Computed values

| Compound | Symmetry | Case | Method | Remark | Result |
|---|---|---|---|---|---|
| Pb2Ag5O6 | P-31m, no. 162 | DFT-r2SCAN optimised crystal structure | HSE06 + Boltzmann transport with a constant mean free path | the same calculation in r2SCAN missed its lab check | nH(295 K) from the magnitude of the mean Hall coefficient 0.696 ×10²² cm⁻³; μH/λ at 295 K (mean free path λ in nm) 1.79 cm2/V·s |
| fluorinated In2O3(111) surface of the bixbyite phase at a F coverage of 3.4 nm⁻² | - | reaction In* + 3 F* + 2 SiI4(g) → In vacancy + InFI2(g) + 2 SiFI3(g) at a top In atom (originally bonded to 3 O and 3 F), cell area 1.78 nm² | rev-vdW-DF2//r²SCAN+rVV10 | r2SCAN+rVV10 missed its lab check on which materials etch | overall reaction energy, normalised to the number of atoms removed 2.61 eV |
| TaI5 | Pnma | - | rev-vdW-DF2 | - | phonon cutoff frequency ν_max, excluding LO–TO splitting 195 1/cm; E_ZPE 0.016 eV per atom; S_vib at 298 K per mole of formula units 312.0 J/(mol K) |
| solid Mn(C14H23)2 (C14H23 has SMILES CC(C)c1cc(C(C)C)c(C(C)C)[cH-]1) | - | molecular crystal in the P-1 structure, primitive cell of 1 formula unit | r²SCAN+rVV10//rev-vdW-DF2 | the same calculation in rev-vdW-DF2 missed its lab check on differences between like compounds | ΔE_sub (static, no vibrations) 154.2 kJ/mol; enthalpy of sublimation at 298 K, estimated as the static sublimation energy minus 2RT 149.2 kJ/mol |